With r2SCAN with HSE06 band edges, we obtain for Ga₂AsSb(110) covered by tungsten disilicide (remark: this method failed a lab check: a barrier's change between two contacts on one III–V crystal; this method failed a lab check: a barrier's change between two nitrides or other such compounds on Si or Ge) an electron injection barrier of 0.07 eV and a hole injection barrier of 0.35 eV.

With r2SCAN+rVV10 with HSE06 band edges, we obtain for the α-cristobalite-type silica(111)/chromium(110) interface an electron injection barrier of 2.98 eV. As measured, Cr on SiO2 (amorphous) has a Schottky barrier for electrons of 3.27 eV (film, 298 K, photoemission).

With r2SCAN with hybrid band edges, we obtain for an amorphous Al₀.₇Nb₀.₃O₁.₈/single-layer tungsten disulfide gate stack (remark: a learned potential made the glass; this method failed its lab check) an electron barrier height of 0.901 eV.

With r2SCAN+rVV10 with HSE06 band edges, we obtain for a Pm3̄m VRh₃(100) contact to Pnma Cd₂GeAs₄(001) (remark: this method failed a lab check: a barrier's change between two metals on one substrate) an electron injection barrier of 0.31 eV and a hole injection barrier of 0.42 eV.

Calculations on Cmcm YSi(010) on C2/c Bi2Se3O10(110) with r2SCAN+rVV10 with HSE06 band edges (remark: this method failed a lab check: a barrier's change between two metals on one substrate) yield an electron injection barrier of 0.73 eV.

Calculations on a P6₃/mmc hafnium(0001) contact to I23 bismuth silicon oxide (110) with r2SCAN+rVV10 with HSE06 band edges (remark: this method failed a lab check: a barrier's change between two metals on one substrate) yield an electron injection barrier of 1.34 eV.

Calculations on a P6₃/mmc vanadium aluminum carbide (0001) contact to R3c BiAlO₃(112̄0) with r2SCAN+rVV10 with HSE06 band edges (remark: this method failed a lab check: a barrier's change between two metals on one substrate) yield an electron injection barrier of 0.87 eV.

With r2SCAN+rVV10 with HSE06 band edges, we obtain for monolayer PbI2 on Pd(100) (remark: the sheet didn't stay whole; this method failed a lab check: a barrier's change between two contacts, against spectra) an electron injection barrier of 0.833 eV.

Calculations on single-layer lead iodide contacted by vanadium disulfide with r2SCAN+rVV10 with HSE06 band edges (remark: this method failed a lab check: a barrier's change between two contacts, against spectra) yield an electron injection barrier of 1.184 eV.

With r2SCAN+rVV10 with HSE06 band edges, we obtain for a Pm3̄m scandium trialuminide (100) contact to Pnma lead bromide (001) (remark: this method failed a lab check: a barrier's change between two metals on one substrate) an electron injection barrier of 0.38 eV.

With r2SCAN+rVV10 with HSE06 band edges, we obtain for an I4₁md tantalum phosphide (001) contact to I4/mmm Ba₂ZrS₄(001) (remark: this method failed a lab check: a barrier's change between two metals on one substrate) an electron injection barrier of 0.12 eV and a hole injection barrier of 1.24 eV.

With r2SCAN+rVV10 with HSE06 band edges, we obtain for a P2₁3 PtAl(110) contact to C2/m bismuth diselenide (100) (remark: this method failed a lab check: a barrier's change between two metals on one substrate) an electron injection barrier of -0.06 eV and a hole injection barrier of 0.76 eV.

With r2SCAN+rVV10 with HSE06 band edges, we obtain for the lanthanum scandate (010)/nickel(001) interface an electron injection barrier of 2.93 eV.

Calculations on single-layer bismuth oxyiodide contacted by titanium disulfide with r2SCAN+rVV10 with HSE06 band edges (remark: this method failed a lab check: a barrier's change between two contacts, against spectra) yield an electron injection barrier of 0.932 eV.

With r2SCAN+rVV10 with HSE06 band edges, we obtain for a Fm3̄m dirhodium phosphide (110) contact to Pnma bismuth sulfide (100) (remark: this method failed a lab check: a barrier's change between two metals on one substrate) an electron injection barrier of -0.07 eV.

Calculations on the α-silicon nitride-type silicon nitride (101̄0)/zinc(0001) interface with r2SCAN+rVV10 with HSE06 band edges yield an electron injection barrier of 3.80 eV.

With r2SCAN+rVV10 with HSE06 band edges, we obtain for the lithium aluminate (100)/rhenium(0001) interface an electron injection barrier of 2.74 eV.

With r2SCAN+rVV10 with HSE06 band edges, we obtain for a Cmcm LaRh(010) contact to R3̄ Ba₂BiSbO₆(112̄0) (remark: this method failed a lab check: a barrier's change between two metals on one substrate) an electron injection barrier of 0.74 eV.

With r2SCAN+rVV10 with HSE06 band edges, we obtain for a Fm3̄m lanthanum antimonide (100) contact to Fd3̄m zinc thioaluminate (100) (remark: this method failed a lab check: a barrier's change between two metals on one substrate) an electron injection barrier of 0.86 eV and a hole injection barrier of 2.56 eV.

With r2SCAN+rVV10 with HSE06 band edges, we obtain for an I4/mcm pentaniobium trisilicide (110) contact to Pm3̄m cesium lead chloride (110) (remark: this method failed a lab check: a barrier's change between two metals on one substrate) an electron injection barrier of 1.36 eV and a hole injection barrier of -0.02 eV.

Calculations on β-Ga₂O₃(2̄01) covered by ytterbium with r2SCAN with HSE06 band edges (remark: this method failed its lab check) yield an electron injection barrier of -0.48 eV and a hole injection barrier of 4.67 eV.

Calculations on an I4₁md niobium arsenide (001) contact to R3̄c Ba₃W₂O₉(112̄0) with r2SCAN+rVV10 with HSE06 band edges (remark: this method failed a lab check: a barrier's change between two metals on one substrate) yield an electron injection barrier of 3.46 eV and a hole injection barrier of 1.46 eV.

With r2SCAN+rVV10 with HSE06 band edges, we obtain for Ru(0001) on LiGaO2(100) (β-NaFeO2 structure) an electron injection barrier of 1.82 eV.

With r2SCAN with HSE06 band edges, we obtain for Cd₂SeTe(001) covered by CoGa₃ (remark: this method failed its lab check) an electron injection barrier of -0.13 eV.

Calculations on a Pnma platinum silicide (100) contact to F4̄3m silicon carbide (111)B with r2SCAN+rVV10 with HSE06 band edges (remark: this method failed a lab check: a barrier's change between two metals on one substrate) yield an electron injection barrier of 0.95 eV and a hole injection barrier of 1.27 eV.

With r2SCAN+rVV10 with HSE06 band edges, we obtain for a Pbcn dimolybdenum carbide (010) contact to Pmc2₁ ScAlN₂(010) [wurtzite (10-10)] (remark: this method failed a lab check: a barrier's change between two metals on one substrate) an electron injection barrier of 2.01 eV and a hole injection barrier of 2.20 eV.

With r2SCAN+rVV10 with HSE06 band edges, we obtain for single-layer bismuth oxyiodide contacted by antimony(0001) (remark: this method failed a lab check: a barrier's change between two contacts, against spectra) an electron injection barrier of -0.353 eV.

With r2SCAN+rVV10 with HSE06 band edges, we obtain for single-layer lead iodide contacted by cobalt(0001) (remark: the sheet didn't stay whole; this method failed a lab check: a barrier's change between two contacts, against spectra) an electron injection barrier of 0.452 eV.

With r2SCAN+rVV10 with HSE06 band edges, we obtain for the lanthanum scandate (010)/osmium(0001) interface an electron injection barrier of 3.19 eV.

Calculations on an amorphous Nb₀.₉Zr₀.₁O₂.₄₅/single-layer tungsten diselenide gate stack with r2SCAN with hybrid band edges (remark: a learned potential made the glass; this method failed its lab check) yield an electron barrier height of -0.62 eV.

Calculations on an amorphous Al₀.₈Si₀.₂O₀.₃₆N₀.₈₃/gallium nitride gate stack with r2SCAN with hybrid band edges (remark: a learned potential made the glass; this method failed a lab check: barrier for electrons) yield an electron barrier height of 2.039 eV.

Calculations on I4/mmm VNi3(101) on C2/m BiS2(10-1) with r2SCAN+rVV10 with HSE06 band edges (remark: this method failed a lab check: a barrier's change between two metals on one substrate) yield an electron injection barrier of 0.68 eV.